Simulation summary

Crystal & Symmetry & Theory & Result \\
\hline
rhombohedral CuF$_{12}$Rb$_6$ & No. 148 & r2SCAN shifted to the HSE06 gap & Δn (long-wavelength limit) 0.049; birefringence at 589 nm 0.065; Abbe number 21 \\
Cs3BiF7 & Cm & r2SCAN shifted to the HSE06 gap & Δn (long-wavelength limit) 0.057; birefringence at 589 nm 0.032; direct absorption edge (α = 1 μm⁻¹) 1.48 eV \\
monoclinic BiF$_6$Rb$_2$ & No. 14 & r2SCAN shifted to the HSE06 gap & Δn (long-wavelength limit) 0.011; birefringence at 589 nm 0.043; direct absorption edge (α = 1 μm⁻¹) 1.59 eV \\
monoclinic FeLa$_2$MgO$_6$ & No. 12 & r2SCAN+U shifted to the HSE06 gap & Δn (long-wavelength limit) 0.310; birefringence at 589 nm 0.423 \\